{"formula": "Sr2OsO6", "sg": "P-3, no. 147", "case": "Sc replacing Sr, sublattice concentration 1/6", "xc": "r2SCAN", "lattice constant a [Å]": 5.482, "c-axis length [Å]": 4.388, "average distance from the dopant site to its 12 nearest neighbors [Å]": 2.748, "relative change in mean atomic volume [%]": -0.207}
{"formula": "Co2AlSi", "sg": "Fm-3m", "case": "(110) surface, 7.9 Å film", "xc": "r2SCAN", "electronic DOS in a window of about ±0.2 eV centered on the Fermi energy [states/eV per atom]": 0.409, "spin polarisation of the electronic states near the Fermi level [%]": 5.56, "largest atomic spin magnetic moment [μB]": 0.783}
{"formula": "KLiO", "sg": "Cmce", "case": "(010) surface, 9.5 Å film", "xc": "HSE06", "electron affinity [eV]": 1.73}
{"formula": "La2Cu3Si", "sg": "P63/mmc", "case": "(10-10) surface, 14.3 Å film", "xc": "vdW-DF3-opt1", "remark": "doubtful: it includes the strain energy of another functional's geometry", "specific surface energy [J m-2]": 1.18}
{"formula": "Pb4SnSSe4", "sg": "I4/m, no. 87", "xc": "r2SCAN", "calculated bandgap [eV]": 0.41}
{"formula": "Nb4VRu", "sg": "P4/mmm, no. 123", "case": "(110) slab, 11.2 Å thin film", "xc": "r2SCAN", "vacuum work function [eV]": 4.35}
{"formula": "Al2V2O7", "sg": "C2/c", "case": "(001) surface, 9.7 Å film", "xc": "PBEsol", "vacuum work function [eV]": 4.96}
{"formula": "AlCu", "case": "(010) film, about 8 Å thick (on the ordered crystal's own axes), with Sn for the outermost Al", "xc": "MS0", "calculated bandgap [eV]": 0.00}